First-principles data

compound  symmetry  system  method  remark  result
GaAlIn2Se6  P1  -  r²SCAN  -  E_form -0.77 eV atom⁻¹
NbTaTi2N4  I4/mmm  -  r²SCAN  -  near-Fermi-level density of states (DOS, window half-width ≈ 0.2 eV) 0.435 states/eV per atom
CsRbAu2Te2Se4  C2  +1% uniaxial strain along [100]  r²SCAN  without LO-TO splitting  ω_max(Γ) 230 cm⁻¹
MoNb  Cmm2  -  r²SCAN  -  average volume per atom 16.7 Å³ per atom
HfSi3CGe3  Pmm2  -  mBEEF  -  E_form 0.08 eV atom⁻¹
Cu3Au-type Ir3Ti  -  -  HSE12s  -  near-Fermi-level density of states (DOS, window half-width ≈ 0.2 eV) 0.485 states/eV per atom; Fermi velocity averaged over the Fermi surface 5.684 10⁵ m/s
Ag4RuTi3  P4/mmm  -  MACE-MPA-0 (machine-learned potential)  -  shear modulus (VRH average) 28.10 GPa; Young's modulus (Voigt–Reuss–Hill average) 78.32 GPa; c11 146.3 GPa; c12 132.0 GPa; c13 110.8 GPa; c33 125.7 GPa
Ga3AgP2Se2  P-4m2  -  PBEsol  -  average volume per atom 22.1 Å³ per atom
Sr4CaO5  I4/m  -  PBEsol  -  c33 188.5 GPa; c44 57.45 GPa; Voigt-Reuss-Hill Poisson ratio ν_VRH 0.236; longitudinal sound velocity vl (polycrystalline) 6.096 km/s; transverse elastic wave velocity in the polycrystal 3.585 km/s; Debye temperature from elastic wave velocities 467.9 K
AuYSO  Cm  -  r²SCAN  -  calculated band-gap energy 1.82 eV
Ca2AuZn3  Cm  -  HSE06  -  near-Fermi-level density of states (DOS, window half-width ≈ 0.2 eV) 0.461 states/eV per atom
Ga6PtNiCo4  I4/mmm  at a pressure of 5 GPa  LDA  -  near-Fermi-level density of states (DOS, window half-width ≈ 0.4 eV) 0.450 states/eV per atom